## C20H8S2 [#14], at p = 1.5 GPa
DD-r2SCANH results
calculated minimum direct band gap: 2.875 eV

## InAl4N2P3 [#160]
B1WC results
calculated VBM–CBM gap: 0.67 eV